First-principles data

wurtzite AlN (P63mc), Ge on Al's site next to S on N's site, charge -1, spin 1/2, about Cs symmetry, nucleus: N with 4 Al at 1.86 to 1.91 Å, 3.16 Å from the atom with the most spin; r²SCAN on HSE06 geometries (remark: in a test radical the isotropic part was over 25% off the all-electron value); isotropic part of the nitrogen-14 hyperfine tensor 21.2 MHz; nitrogen-14 anisotropic hyperfine parameter (A∥ − a)/2 1.64 MHz